Calculated properties

InGaZnO4 in the amorphous phase, O atom (bonded to 2 Ga and 2 Zn; 2.75 Å from the defect) at interstitial H (charge +1; as a hydroxyl; nearest metals Zn at 2.3 Å, Zn at 2.3 Å, Zn at 2.5 Å, In at 2.6 Å and Ga at 2.9 Å) by DFT (r2SCAN) (remark: not checked against measurements; a learned potential made the glass; without the cell's charged background, about 0.2 eV higher per unit of positive charge; with the core hole its sign may differ) -> initial-state O 1s binding-energy shift (relative to its element's mean in the defect-free film) 0.76 eV, initial-state O 1s binding-energy shift (relative to the same atom without the defect) 0.06 eV
amorphous Ga-Zn-O with Ga:Zn = 1:2, O atom (bonded to 1 Ga and 3 Zn; to 4 Zn without the defect; 2.72 Å from the defect) at interstitial H (charge -1; as H on metal; nearest metals Zn at 1.6 Å, Zn at 1.8 Å, Zn at 2.8 Å, Zn at 3.2 Å and Ga at 3.3 Å) by DFT (r2SCAN) (remark: not checked against measurements; a learned potential made the glass; usually not the lowest form at this charge; includes a lasting rearrangement of the glass; without the cell's charged background, about 0.2 eV higher per unit of positive charge; with the core hole its sign may differ) -> initial-state O 1s binding-energy shift (relative to its element's mean in the defect-free film) -0.21 eV, initial-state O 1s binding-energy shift (relative to the same atom without the defect) -0.25 eV
amorphous multicomponent oxide with In, Ga and Zn cations in a mole ratio of 2:1:2, O atom (bonded to 3 In; 2.97 Å from the defect) at an O vacancy holding one H (charge +1; as H on metal; the missing O was bonded to 3 In and 1 Ga; nearest metals Ga at 1.8 Å, In at 2.4 Å, In at 2.5 Å, In at 2.5 Å and Ga at 3.6 Å) by DFT (r2SCAN) (remark: not checked against measurements; a learned potential made the glass; without the cell's charged background, about 0.2 eV higher per unit of positive charge; with the core hole its sign may differ) -> initial-state O 1s binding-energy shift (relative to its element's mean in the defect-free film) -0.15 eV, initial-state O 1s binding-energy shift (relative to the same atom without the defect) 0.31 eV
amorphous In-Ga-O with In:Ga = 1:2, O atom (bonded to 2 In and 1 Ga; 3.53 Å from the defect) at an O vacancy (charge 0; the missing O was bonded to 4 In; nearest metals In at 1.9 Å, In at 2.1 Å, In at 2.2 Å, Ga at 3.3 Å and In at 3.6 Å) by DFT (r2SCAN) (remark: not checked against measurements; a learned potential made the glass; with the core hole its sign may differ) -> initial-state O 1s binding-energy shift (relative to its element's mean in the defect-free film) -0.46 eV, initial-state O 1s binding-energy shift (relative to the same atom without the defect) -0.21 eV
amorphous multicomponent oxide with In, Ga and Zn cations in a mole ratio of 3:1:1, O atom (bonded to 3 In and 1 Ga; 3.31 Å from the defect) at an O vacancy (charge +2; the missing O was bonded to 2 In, 1 Ga and 1 Zn; nearest metals Zn at 2.1 Å, In at 2.4 Å, Ga at 2.5 Å, In at 2.7 Å and Zn at 3.3 Å) by DFT (r2SCAN) (remark: not checked against measurements; a learned potential made the glass; includes a lasting rearrangement of the glass; without the cell's charged background, about 0.2 eV higher per unit of positive charge; with the core hole its sign may differ) -> initial-state O 1s binding-energy shift (relative to its element's mean in the defect-free film) -0.19 eV, initial-state O 1s binding-energy shift (relative to the same atom without the defect) -0.04 eV
amorphous In-Ga oxide (In:Ga = 2:1), O atom (bonded to 2 In and 2 Ga; 3.49 Å from the defect) at an O vacancy (charge +2; the missing O was bonded to 3 In and 1 Ga; nearest metals Ga at 2.1 Å, In at 2.4 Å, In at 2.6 Å, Ga at 3.2 Å and In at 3.3 Å) by DFT (r2SCAN) (remark: not checked against measurements; a learned potential made the glass; without the cell's charged background, about 0.2 eV higher per unit of positive charge; with the core hole its sign may differ) -> initial-state O 1s binding-energy shift (relative to its element's mean in the defect-free film) 0.36 eV, initial-state O 1s binding-energy shift (relative to the same atom without the defect) 0.15 eV
amorphous In-Ga-O with In:Ga = 1:1, O atom (bonded to 3 In and 1 Ga; to 2 In and 1 Ga without the defect; 2.48 Å from the defect) at an O vacancy (charge +2; the missing O was bonded to 2 In and 1 Ga; nearest metals In at 2.1 Å, Ga at 2.5 Å, In at 2.6 Å, In at 3.2 Å and In at 3.3 Å) by DFT (r2SCAN) (remark: not checked against measurements; a learned potential made the glass; includes a lasting rearrangement of the glass; without the cell's charged background, about 0.2 eV higher per unit of positive charge; with the core hole its sign may differ) -> initial-state O 1s binding-energy shift (relative to its element's mean in the defect-free film) -0.02 eV, initial-state O 1s binding-energy shift (relative to the same atom without the defect) 0.55 eV
amorphous multicomponent oxide with In, Ga and Zn cations in a mole ratio of 5:1:3, O atom (bonded to 2 In and 3 Zn; 2.96 Å from the defect) at an O vacancy holding one H (charge +1; as H on metal; the missing O was bonded to 3 In and 1 Zn; nearest metals In at 2.0 Å, In at 2.4 Å, In at 2.5 Å, Zn at 2.9 Å and In at 3.4 Å) by DFT (r2SCAN) (remark: not checked against measurements; a learned potential made the glass; the structure isn't a minimum in HSE06; without the cell's charged background, about 0.2 eV higher per unit of positive charge; with the core hole its sign may differ) -> initial-state O 1s binding-energy shift (relative to its element's mean in the defect-free film) -0.02 eV, initial-state O 1s binding-energy shift (relative to the same atom without the defect) 0.21 eV
amorphous multicomponent oxide with In, Ga and Zn cations in a mole ratio of 1:1:2, O atom (bonded to 1 In and 3 Zn; 3.87 Å from the defect) at interstitial H (charge -1; as a hydroxyl; nearest metals Zn at 2.6 Å, Zn at 2.6 Å, Ga at 2.6 Å, Ga at 2.6 Å and In at 2.9 Å) by DFT (r2SCAN) (remark: not checked against measurements; a learned potential made the glass; metals trap two of the electrons, and in HSE06 such forms are almost never as stable as charge +1; includes a lasting rearrangement of the glass; without the cell's charged background, about 0.2 eV higher per unit of positive charge; with the core hole its sign may differ) -> initial-state O 1s binding-energy shift (relative to its element's mean in the defect-free film) -0.44 eV, initial-state O 1s binding-energy shift (relative to the same atom without the defect) -0.08 eV
amorphous multicomponent oxide with In, Ga and Zn cations in a mole ratio of 3:1:2, O atom (bonded to 4 In; 2.51 Å from the defect) at an O vacancy holding one H (charge +1; as H on metal; the missing O was bonded to 4 In; nearest metals In at 2.0 Å, In at 2.3 Å, In at 2.4 Å, In at 2.4 Å and In at 3.4 Å) by DFT (r2SCAN) (remark: not checked against measurements; a learned potential made the glass; the structure isn't a minimum in HSE06; includes a lasting rearrangement of the glass; without the cell's charged background, about 0.2 eV higher per unit of positive charge; with the core hole its sign may differ) -> initial-state O 1s binding-energy shift (relative to its element's mean in the defect-free film) 0.74 eV, initial-state O 1s binding-energy shift (relative to the same atom without the defect) 0.16 eV
amorphous In-Ga-Zn oxide (In:Ga:Zn = 4:1:1), O atom (bonded to 3 In and 1 Ga; 2.53 Å from the defect) at interstitial H (charge -1; as a hydroxyl; nearest metals Ga at 2.5 Å, In at 2.6 Å, In at 2.7 Å, Ga at 2.8 Å and In at 3.1 Å) by DFT (r2SCAN) (remark: not checked against measurements; a learned potential made the glass; metals trap two of the electrons, and in HSE06 such forms are almost never as stable as charge +1; includes a lasting rearrangement of the glass; without the cell's charged background, about 0.2 eV higher per unit of positive charge; with the core hole its sign may differ) -> initial-state O 1s binding-energy shift (relative to its element's mean in the defect-free film) -0.10 eV, initial-state O 1s binding-energy shift (relative to the same atom without the defect) 0.01 eV
amorphous In-Ga-O with In:Ga = 3:1, O atom (bonded to 2 In and 1 Ga; 3.46 Å from the defect) at an O vacancy (charge 0; the missing O was bonded to 1 In and 2 Ga; nearest metals Ga at 1.6 Å, Ga at 1.9 Å, In at 2.0 Å, Ga at 3.2 Å and In at 3.2 Å) by DFT (r2SCAN) (remark: not checked against measurements; a learned potential made the glass; with the core hole its sign may differ) -> initial-state O 1s binding-energy shift (relative to its element's mean in the defect-free film) -0.12 eV, initial-state O 1s binding-energy shift (relative to the same atom without the defect) -0.03 eV